First-principles data

Formula  Space group  System  Theory  Remark  Result
Al_ad on free-standing puckered single-layer SnSe  -  -  r2SCAN+rVV10  such values missed their lab check  ε(2+/1+) − E_v -0.26 eV; E_c − ε(2+/1+) 1.64 eV; defect level ε(+2/+1) with respect to the vacuum level -4.91 eV; ε(1+/1-) − E_v 1.10 eV; E_c − ε(1+/1-) 0.29 eV; defect level ε(+1/-1) with respect to the vacuum level -3.55 eV
theta-Al2O3  -  Si replacing Al adjacent to Si replacing Al, in its lowest form at each charge  DD-r2SCAN  its two charges lie on unlike sites or axes; not checked against measurements  ε(0/2-) − E_v 7.67 eV; pressure dependence of the (0/-2) level above E_V, d(E_T − E_V)/dP 53 meV/GPa; rate of change with pressure of E_C − E_T for the (0/-2) level -8 meV/GPa
B-Nb2O5  C2/c  Au on Nb's site  HSE06 hybrid DFT  spin-orbit coupling matters here, and is left out; less sure for a partly filled d or f shell; the host's gap is unsure  ε(0/2-) − E_v 1.91 eV; E_c − ε(0/2-) 2.18 eV; ε(2-/3-) − E_v 2.93 eV; E_c − ε(2-/3-) 1.15 eV; ε(3-/4-) − E_v 3.18 eV; E_c − ε(3-/4-) 0.91 eV
β-Si3N4  P6_3/m, no. 176  C replacing Si adjacent to Ti replacing Si, net spin 0 μB at charge 0 and 1 μB at charge -1, in a metastable form at charge 0  r2SCAN meta-GGA  this method missed its lab check  ε(0/1-) − E_v 2.74 eV; E_c − ε(0/1-) 2.25 eV